According to ωB97M-V//r2SCAN+rVV10, α-cristobalite SiO<sub>2</sub>(101) (4.9 single silanols per nm²) with adsorbed Cr(CO)<sub>6</sub> (coverage 0.61 per nm², intact) (remark: the same calculation in r2SCAN+rVV10 missed its lab check) has an E<sub>slab</sub>+ads − E<sub>slab</sub> − E<sub>ads</sub>,free of -0.56 eV.
At the PBEsol ΔSCF on r2SCAN+rVV10 geometries level, an O atom (in ClMoO2; bonded to Mo; accepting an H bond from O; one of 2 alike) of the adsorbed product of the step O-H* + MoO2Cl2 → O-MoO2Cl* + HCl on (0001) face of SiC (4H polytype) bearing one OH per uppermost Si atom (coverage 1.02 per nm²) (remark: not checked against measurements; an idealized termination; the product may have lower forms; less sure, as electrons probably drifted into a level that the hole pulls down) shows an O 1s core-electron binding energy shift (ΔCEBE) relative to O bound to Mo in an isolated MoO<sub>2</sub>Cl<sub>2</sub> molecule of -3.05 eV.
At the RPBE//rev-vdW-DF2 level, Ru(dmbd)(CO) adsorbed on Ru(0001) (dmbd: 2,3-dimethylbutadiene) (remark: the same calculation in rev-vdW-DF2 missed its lab check) shows an E<sub>f</sub> (vs. Ru(s), CH<sub>4</sub>(g), H<sub>2</sub>O(g), H<sub>2</sub>(g)) of 8.22 eV.
According to r2SCAN ΔSCF on r2SCAN+rVV10 geometries, an F atom (in C2HF3O2; bonded to C; one of 3 alike) of reacted CF3COOH (inserted into a surface Si-Si bond) on (2×1)-reconstructed Si(100) surface with one Si–OH and one Si–H per dimer, all Si–OH on the same side of the row (coverage 0.85 per nm²) (remark: not checked against measurements; other products may be lower) has a F 1s core-electron binding energy shift (ΔCEBE) relative to F bound to C in an isolated CF<sub>3</sub>COOH molecule of -1.98 eV, an initial-state component of the F 1s binding energy shift with respect to F bound to C in gaseous CF<sub>3</sub>COOH of -0.41 eV and a F 1s BE shift due to final-state effects, referenced to F bound to C in CF<sub>3</sub>COOH vapor of -1.57 eV.
According to r²SCAN, an O atom (bonded to 1 In, 1 Ga and 1 Zn; 3.79 Å from the defect) at an O vacancy holding one H (charge -1; as H on metal; the missing O was bonded to 2 In and 2 Zn; nearest metals Zn at 2.1 Å, In at 2.2 Å, In at 2.3 Å, Zn at 2.3 Å and Ga at 3.4 Å) in low-density non-crystalline InGaZnO<sub>4</sub> (mass density 5.24 g/cm³) (remark: not checked against measurements; a learned potential made the glass; it may ionize in a larger cell; metals trap two of the electrons, and in HSE06 such forms are almost never as stable as charge +1; without the cell's charged background, about 0.2 eV higher per unit of positive charge; with the core hole its sign may differ) has an initial-state oxygen 1s core-electron binding energy minus its mean value in the film without defects of -0.10 eV and an initial-state chemical shift of the O 1s XPS binding energy from the same atom's defect-free value of -0.14 eV.
According to LAK on r2SCAN geometries, an In atom (bonded to 5 O and 1 H; to 5 O without the defect; 1.88 Å from the defect) at interstitial H (charge -1; as H on metal; nearest metals Zn at 1.7 Å, In at 1.9 Å, Zn at 2.3 Å, In at 2.7 Å and In at 3.3 Å) in amorphous mixed oxide of indium, gallium and zinc in the atomic proportions 3:1:1 (remark: such values missed their lab check, which had only other elements; a learned potential made the glass; usually not the lowest form at this charge; includes a lasting rearrangement of the glass) has a quadrupole coupling constant C_Q of ¹¹⁵In of 117 MHz.
At the RPBE level, intact Zn–O bond near the amorphous HfO<sub>2</sub>/amorphous InGaZnO<sub>4</sub> interface (0.4 Å into the amorphous HfO2 from interface 1, total charge 0, reaction: among the atoms of Zn-O + HF, a step that breaks Ga-O, Ga-O, Zn-O, Zn-O, O-H, Hf-O and Hf-O and forms Zn-O, O-H and Hf-O) (remark: one path at one site in one model; a more direct path may be much lower; more than one step, with one saddle converged; not checked against measurements) shows an E<sub>TS</sub> − E(site⁰) − E(HF, gas) of 1.48 eV.
At the r²SCAN level, an O atom (bonded to 3 In; 3.26 Å from the defect) at an O vacancy holding two H (charge 0; as two H on metals; the missing O was bonded to 4 In; nearest metals In at 2.0 Å, In at 2.2 Å, In at 2.3 Å, In at 2.6 Å and In at 3.7 Å) in glassy In<sub>2</sub>O<sub>3</sub> (remark: such values missed their lab check; a learned potential made the glass) shows a ¹⁷O quadrupolar coupling constant C_Q of 4.68 MHz and an asymmetry parameter η of the electric field gradient tensor of 0.54.